Within B3LYP-D4/C-PCM, the third intermediate in the aqueous cleavage of the Si-N bond of Si(NH2)(OH)2-N(SiH3)2 (a cluster model of silicon nitride) by OH⁻ with N(CH3)4⁺ (3 further explicit waters, etchant at 1 mol/L, its parts already together, associative path; at this point: adduct) is found to have a Si-N bond distance (bond to the leaving group) of 1.851 Å.
the third transition state of HF2⁻ attack on the silicon nitride model cluster Si(NHSiH3)F2-NHSiH3 in aqueous solution (Si–N cleavage pathway) (3 further explicit waters, etchant at 1 mol/L, associative path; at this point: Si-O forms) was studied in B3LYP-D4/C-PCM, where its Si-N bond distance (bond to the leaving group) equals 1.895 Å, its imaginary frequency magnitude equals 83 cm⁻¹, its r(Si–O, forming) equals 2.758 Å and its ∠(incoming group···central atom–leaving group) equals 71 °.
the second transition state in the aqueous cleavage of the Si-N bond of Si(CH3)2(NH2)-NHSiH3 (a cluster model of SiCN) by HF with HCl (3 further explicit waters, etchant at 1 mol/L, its parts already together, associative path; at this point: H transfer) was studied in B3LYP-D4/C-PCM, where its Si-N bond distance (bond to the leaving group) equals 1.818 Å and its imaginary frequency magnitude equals 844 cm⁻¹.
Within B3LYP-D4/C-PCM, the fourth transition state in the aqueous cleavage of the Si-N bond of SiF3-NHSiF3 (a cluster model of silicon nitride) by F⁻ (3 further explicit waters, etchant at 1 mol/L, associative path; at this point: Si-N breaks) is found to have a Si-N bond distance (bond to the leaving group) of 2.885 Å and an imaginary frequency magnitude of 52 cm⁻¹.
Within B3LYP-D4/C-PCM, the third intermediate in the aqueous cleavage of the Si-N bond of SiF3-N(SiH3)2 (a cluster model of silicon nitride) by water (2 further explicit waters, in pure water, associative path; at this point: adduct) is found to have a Si-N bond distance (bond to the leaving group) of 1.740 Å, an interatomic distance between Si and O in the new bond of 1.694 Å and an angle between the newly bound group and the leaving group at the reaction center of 124 °.
Within ωB97X-D3(BJ), the gas-phase reaction of Si(CH3)3(N(CH3)2) with HBr giving SiBr(CH3)3 and HN(CH3)2 is found to have a d(Si-N) for the reacting bond of reactant 1 of 1.74 Å, a Mayer bond order of the reacting Si-N bond in the first reactant of 1.07, an atomic charge of Si in the first reactant from Hirshfeld population analysis of 0.41 e, a second reactant's reacting H–Br bond length of 1.42 Å and a MBO(H–Br) for the reacting bond in the second reactant of 0.99.
Within B3LYP-D4/C-PCM, intermediate 2 for H3PO4/H3O⁺ cleavage of the Si–N bond of Si(NH2)(OH)2–NHSiH3, a cluster model of silicon nitride, in water (3 further explicit waters, etchant at 1 mol/L, its parts already together, associative path; at this point: adduct) is found to have a Si-N bond distance (bond to the leaving group) of 1.944 Å.
the fifth intermediate in the aqueous cleavage of the Si-N bond of Si(NHSiH3)(NH2)2-NHSiH3 (a cluster model of silicon nitride) by HF2⁻ with NH4⁺ (3 further explicit waters, etchant at 1 mol/L, its parts already together, associative path; at this point: adduct) was studied in B3LYP-D4/C-PCM, where its Si-N bond distance (bond to the leaving group) equals 1.991 Å.
Within B3LYP-D4/C-PCM, the third transition state in the aqueous cleavage of the Si-N bond of Si(NH2)(OH)2-NH2 (a cluster model of silicon nitride) by F⁻ with NH4⁺ (3 further explicit waters, etchant at 1 mol/L, its parts already together, associative path; at this point: Si-N breaks) is found to have a Si-N bond distance (bond to the leaving group) of 2.591 Å and an imaginary frequency magnitude of 72 cm⁻¹.
the second intermediate in the aqueous cleavage of the Si-N bond of Si(NHSiH3)2(NH2)-NH2 (a cluster model of silicon nitride) by HO2⁻ (keeping its O-O bond) (3 further explicit waters, etchant at 1 mol/L, associative path; at this point: adduct) was studied in B3LYP-D4/C-PCM, where its Si-N bond distance (bond to the leaving group) equals 1.749 Å, its interatomic distance between Si and O in the new bond equals 1.760 Å and its angle between the newly bound group and the leaving group at the reaction center equals 96 °.
the second TS of NH3-promoted hydrolytic Si–N bond scission in aqueous Si(CH3)(NH2)2-NHSiH3 (a molecular model of SiCN) (3 further explicit waters, etchant at 1 mol/L, associative path; at this point: H transfer) was studied in B3LYP-D4/C-PCM, where its Si-N bond distance (bond to the leaving group) equals 1.762 Å and its imaginary frequency magnitude equals 908 cm⁻¹.
Within B3LYP-D4/C-PCM, the second transition state in the aqueous cleavage of the Si-N bond of Si(CH2SiH3)(OH)2-NHSiH3 (a cluster model of SiCN) by F⁻ with NH4⁺ (3 further explicit waters, etchant at 1 mol/L, its parts already together, associative path; at this point: H transfer) is found to have a Si-N bond distance (bond to the leaving group) of 1.898 Å and an imaginary frequency magnitude of 1122 cm⁻¹.
the first saddle point for aqueous HF/HCl cleavage of the Si-N bond of Si(OH)2F-NHSiH3, a cluster model of SiN_x, with HF as the etchant (3 further explicit waters, etchant at 1 mol/L, its parts already together, associative path; at this point: Si-F forms) was studied in B3LYP-D4/C-PCM, where its Si-N bond distance (bond to the leaving group) equals 1.817 Å, its imaginary frequency magnitude equals 172 cm⁻¹, its r(Si–F, forming) equals 2.367 Å and its ∠(incoming group···central atom–leaving group) equals 77 °.
the second intermediate in the aqueous cleavage of the Si-N bond of Si(NH2)2(OH)-NHSiH3 (a cluster model of silicon nitride) by HF (4 further explicit waters, etchant at 1 mol/L, associative path; at this point: adduct) was studied in B3LYP-D4/C-PCM, where its Si-N bond distance (bond to the leaving group) equals 1.994 Å, its interatomic distance between Si and F in the new bond equals 1.651 Å and its angle between the newly bound group and the leaving group at the reaction center equals 87 °.
Within B3LYP-D4/C-PCM, the second intermediate in the aqueous cleavage of the Si-N bond of SiF2-NH in the ring SiF2NH(SiH2NH)3 (a cluster model of silicon nitride) by water (3 further explicit waters, in pure water, associative path; at this point: adduct) is found to have a Si-N bond distance (bond to the leaving group) of 1.744 Å, an interatomic distance between Si and O in the new bond of 1.675 Å and an angle between the newly bound group and the leaving group at the reaction center of 120 °.
the second transition state in the aqueous cleavage of the Si-N bond of Si(NH2)(OH)2-NH2 (a cluster model of silicon nitride) by HO2⁻ (keeping its O-O bond) (3 further explicit waters, etchant at 1 mol/L, associative path; at this point: 2 H transfers) was studied in B3LYP-D4/C-PCM, where its Si-N bond distance (bond to the leaving group) equals 1.882 Å and its imaginary frequency magnitude equals 968 cm⁻¹.
the reactant complex of the gas-phase ligand exchange Hf(N(CH3)2)4 + SiH2Cl2 → Hf(N(CH3)2)3Cl + SiH2ClN(CH3)2 (singlet state) was studied in ωB97X-D3(BJ), where its r(Si–N) for the bond made in the reaction equals 1.80 Å and its MBO(Si–N) for the bond formed during the reaction equals 0.89.
Within B3LYP-D4/C-PCM, the fourth transition state in the aqueous cleavage of the Si-N bond of Si(NH2)2(OH)-NH2 (a cluster model of silicon nitride) by acid hydrolysis with H3O⁺ (3 further explicit waters, etchant at 1 mol/L, associative path; at this point: Si-N breaks) is found to have a Si-N bond distance (bond to the leaving group) of 2.934 Å and an imaginary frequency magnitude of 126 cm⁻¹.
Within B3LYP-D4/C-PCM, the first intermediate in the aqueous cleavage of the Si-N bond of SiCl(OH)2-NHSiH3 (a cluster model of nitride with leftover Cl) by H2PO4⁻ (3 further explicit waters, etchant at 1 mol/L, associative path; at this point: adduct) is found to have a Si-N bond distance (bond to the leaving group) of 1.716 Å.
Within B3LYP-D4/C-PCM, the first intermediate in the aqueous cleavage of the Si-N bond of Si(NH2)(OH)2-NH2 (a cluster model of silicon nitride) by two HF (3 further explicit waters, etchant at 1 mol/L, its parts already together, associative path; at this point: adduct) is found to have a Si-N bond distance (bond to the leaving group) of 1.943 Å, an interatomic distance between Si and F in the new bond of 1.742 Å and an angle between the newly bound group and the leaving group at the reaction center of 178 °.
the gas-phase reaction Si(OCH3)3(CH2CH2CH3) + cyclo[NHSiH2NHSiH2] → Si(OCH3)2(CH2CH2CH3)(NHSiH2NHSiH2OCH3) (second reactant: a molecular model of a silazane ring of two Si; surface modeled: silicon nitride) was studied in ωB97X-D3(BJ) (remark: a structure keeps a stray imaginary mode), where its second reactant's reacting Si–N bond length equals 1.73 Å, its MBO(Si–N) for the reacting bond in the second reactant equals 1.05 and its q(Si) (Hirshfeld, reacting atom of reactant 2) equals 0.42 e.
intermediate IM2 in the attack of HF on SiF3-NHBH2 (a molecular model of SiBN) leading to Si–N cleavage in water (3 further explicit waters, etchant at 1 mol/L, associative path; at this point: adduct) was studied in B3LYP-D4/C-PCM, where its Si-N bond distance (bond to the leaving group) equals 1.993 Å.
Within B3LYP-D4/C-PCM, the fifth intermediate in the aqueous cleavage of the Si-N bond of Si(NH2)2(OH)-N(SiH3)2 (a cluster model of silicon nitride) by two HF (3 further explicit waters, etchant at 1 mol/L, its parts already together, associative path; at this point: adduct) is found to have a Si-N bond distance (bond to the leaving group) of 2.071 Å.
the first intermediate in the aqueous acid hydrolysis of the Si-N bond of SiF3-NHSiF3 (a cluster model of silicon nitride) with H3O⁺ (3 further explicit waters, etchant at 1 mol/L, associative path; at this point: adduct) was studied in B3LYP-D4/C-PCM, where its Si-N bond distance (bond to the leaving group) equals 1.718 Å, its interatomic distance between Si and O in the new bond equals 1.890 Å and its angle between the newly bound group and the leaving group at the reaction center equals 88 °.
Within B3LYP-D4/C-PCM, the first transition state in the aqueous cleavage of the Si-N bond of Si(CH3)3-NHSiH3 (a cluster model of SiCN) by F⁻ with NH4⁺ (3 further explicit waters, etchant at 1 mol/L, its parts already together, associative path; at this point: Si-F forms) is found to have a Si-N bond distance (bond to the leaving group) of 1.927 Å, an imaginary frequency magnitude of 86 cm⁻¹, a r(Si–F, forming) of 2.467 Å and a ∠(incoming group···central atom–leaving group) of 178 °.
TS1 for cleavage of the Si–N bond of SiF3–N(SiH3)2 (silicon nitride cluster model) by aqueous H3PO4 (1 further explicit water, etchant at 1 mol/L, associative path; at this point: Si-O forms) was studied in B3LYP-D4/C-PCM, where its Si-N bond distance (bond to the leaving group) equals 1.688 Å, its imaginary frequency magnitude equals 101 cm⁻¹, its r(Si–O, forming) equals 2.385 Å and its ∠(incoming group···central atom–leaving group) equals 83 °.
intermediate no. 3 in the aqueous HF reaction that cleaves the Si-N bond of SiF3-NHSiH3, a silicon-nitride cluster model (6 further explicit waters, etchant at 1 mol/L, associative path; at this point: adduct) was studied in B3LYP-D4/C-PCM, where its Si-N bond distance (bond to the leaving group) equals 1.958 Å, its interatomic distance between Si and O in the new bond equals 1.836 Å and its angle between the newly bound group and the leaving group at the reaction center equals 89 °.
Within ωB97X-D3(BJ), the transition state of the gas-phase reaction Si(CH3)2(N(CH3)2)2 + Si(NH2)(OSiH3)3 → Si(CH3)2(NH2)(N(CH3)2) + Si(OSiH3)3(N(CH3)2) (singlet path; second reactant: a molecular model of an amino group on oxide; surface modeled: silicon oxynitride) is found to have a longer incipient Si-N bond distance of 1.97 Å and a Si–N Mayer BO, longer forming bond of 0.72.
Within B3LYP-D4/C-PCM, the second intermediate in the aqueous cleavage of the Si-N bond of Si(NHSiH3)(NH2)2-NH2 (a cluster model of silicon nitride) by HO2⁻ (keeping its O-O bond) (3 further explicit waters, etchant at 1 mol/L, associative path; at this point: adduct) is found to have a Si-N bond distance (bond to the leaving group) of 2.095 Å, an interatomic distance between Si and O in the new bond of 1.748 Å and an angle between the newly bound group and the leaving group at the reaction center of 175 °.
the second transition state in the aqueous cleavage of the Si-N bond of Si(CH3)(NH2)2-NHSiH3 (a cluster model of SiCN) by F⁻ with NH4⁺ (3 further explicit waters, etchant at 1 mol/L, its parts already together, associative path; at this point: 2 H transfers) was studied in B3LYP-D4/C-PCM, where its Si-N bond distance (bond to the leaving group) equals 1.754 Å and its imaginary frequency magnitude equals 938 cm⁻¹.
Within B3LYP-D4/C-PCM, the first reaction intermediate in the aqueous-phase scission of the Si–N linkage of SiF3–NHSi(CH3)3 (modelling SiCN) by F⁻ (3 further explicit waters, etchant at 1 mol/L, associative path; at this point: adduct) is found to have a Si-N bond distance (bond to the leaving group) of 1.724 Å.
the third transition state of HF2⁻ attack on the silicon nitride model cluster SiF3-NHSiH3 in aqueous solution (Si–N cleavage pathway) (2 further explicit waters, etchant at 1 mol/L, associative path; at this point: Si-O forms and H transfer) was studied in B3LYP-D4/C-PCM, where its Si-N bond distance (bond to the leaving group) equals 1.909 Å, its imaginary frequency magnitude equals 79 cm⁻¹, its r(Si–O, forming) equals 3.148 Å and its ∠(incoming group···central atom–leaving group) equals 87 °.